{"compound": "Y2PtAg", "space_group": "P21/m", "method": "r²SCAN", "Y 4d orbital occupancy per atom": 2.0, "centroid of the occupied Y 4d PDOS (E_F = 0) [eV]": -2.27, "Pt 5d orbital occupancy per atom": 9.0, "centroid of the occupied Pt 5d PDOS (E_F = 0) [eV]": -3.43, "Ag 4d orbital occupancy per atom": 9.7, "centroid of the occupied Ag 4d PDOS (E_F = 0) [eV]": -5.61}
{"compound": "hexagonal CaEu2Ag3Pb3", "space_group": "P-6m2", "method": "r²SCAN", "Eu 5d orbital occupancy per atom": 1.6, "centroid of the occupied Eu 5d PDOS (E_F = 0) [eV]": -2.60, "Eu 4f orbital occupancy per atom": 6.9, "centroid of the occupied Eu 4f PDOS (E_F = 0) [eV]": -0.25, "Ag 4d orbital occupancy per atom": 9.8, "centroid of the occupied Ag 4d PDOS (E_F = 0) [eV]": -4.78}